compound	space group	system	theory	remark	result	measured
B11 CuTi	-	-0.75% uniaxial strain along [110]	r2SCAN meta-GGA	-	DOS within ~0.2 eV of E_F 0.583 states/eV per atom; avg. Fermi velocity v_F 3.941 10⁵ m/s; strain-induced change in total energy 0.553 meV/atom; uniaxial normal stress (compression negative) -1.306 GPa	-
Al₃Ir	C2/m	on the lattice of NiAl3	DFT (PBEsol)	-	mean NN distance 2.607 angstrom; mean distance between the iridium site and the 12 closest atoms 2.688 angstrom	-
AgF₂	P4₂/mnm	-	r2SCAN+D4	doubtful: it includes the strain energy of another functional's geometry	enthalpy of formation -1.30 eV per atom	AgF2 (Pbca): formation enthalpy = -354 kJ/mol (298.15 K)
Ni₂Co₃Si₁₀	C2/m	-1.2% biaxial strain in the (001) plane	DFT (PBE)	-	a 12.46 angstrom; b 3.755 angstrom; c-axis lattice parameter 9.328 angstrom; crystallographic density D_x 4.975 g/cc; mean NN distance 2.301 angstrom; shortest center-to-vertex distance in the Ni coordination polyhedron 2.315 angstrom	-